Simulation summary

| Formula | Symmetry | System | Functional | V/N [A^3/atom] |
|---|---|---|---|---|
| triclinic Lu3CuO6 (lutetium copper oxide) | P-1 | uniaxial [010] strain of +1.5% | r²SCAN | 12.4 |
| trigonal Hf2ZrSn2Se10 (hafnium zirconium tin selenide) | P-3m1 | - | rev-vdW-DF2 | 25.6 |
| tetragonal EuNiGa6 intermetallic | P4/mmm | - | GGA-PBEsol | 17.4 |
| cubic Co4Fe4Ga4NbTa3 | P-43m | (111) in-plane biaxial strain of -1.5% | PET-OMat-S (machine-learned potential) | 12.8 |